## C occupying one Si site near the interface between (1-100)-oriented 4H-SiC and its SiO2 overlayer, in 4H-SiC, 2.8 Å from interface 1, site coordinated by 4 C
TASK results
remark: one site in one model; one charge is only metastable; the same calculation in HSE06 missed its lab check
E(0/-1) − E_V in terms of the 4H-SiC valence band edge: 3.18 eV

## Si dangling bond (backed by three C) with N in place of the Si near the interface of Al2O3 on 4H-SiC(0001), interface 1 (Al2O3 on the silicon face, (0001), of 4H-SiC), 0.9 Å into the 4H-SiC
HISS results
remark: one site in one model; one charge is only metastable; the same calculation in HSE06 missed its lab check
E(+2/+1) − E_V in terms of the 4H-SiC valence band edge: -0.25 eV